C12H14BiBr5N2 (P21/c) by r2SCAN+rVV10 => calculated SOC-corrected minimum direct gap 1.51 eV